## AlN (aluminum nitride), O on the N site
HSE results
remark: this charge state isn't settled
distance from the O atom to its nearest neighbour, Al (charge -1): 1.75 Å
displacement of the O atom from the lattice site (charge -1): 0.91 Å

## AlSb (aluminum antimonide), O on the Sb site
DD-RSH-CAM results
distance from the O atom to its nearest neighbour, Al (charge +1): 1.73 Å
displacement of the O atom from the lattice site (charge +1): 0.93 Å
distance from the O atom to its nearest neighbour, Al (charge -1): 1.87 Å
displacement of the O atom from the lattice site (charge -1): 0.87 Å
distance from the O atom to its nearest neighbour, Al (charge -2): 1.84 Å
displacement of the O atom from the lattice site (charge -2): 0.93 Å